Calculated properties

compound	symmetry	theory	volume [Å³/atom]
Li9MoTc7O32	No. 38	DFT-r2SCAN	12.9